- H-decorated V_N near the interface between Al2O3 and GaN(0001), 6.2 Å from the Al2O3/N-face GaN(000-1) interface (interface 2), on the GaN side: hybrid DFT (HSE06) (remark: one site in one model; not checked against measurements) binding energy (positive if bound) relative to interstitial H 5.1 Å into the GaN (Fermi level at the CBM of GaN) 1.63 eV
- O on N's site with added H near the interface of Al2SiO5 on GaN(0001), 4.1 Å from the Al2SiO5/Ga-face GaN(0001) interface (interface 1), on the GaN side: DFT (r2SCAN) (remark: one site in one model; its depth differs with its charge; not checked against measurements) binding energy (positive if bound) relative to interstitial H 5.1 Å into the GaN (Fermi level at the VBM of GaN) 0.27 eV, binding energy (positive if bound) relative to interstitial H 5.1 Å into the GaN (Fermi level at mid-gap of GaN) 0.27 eV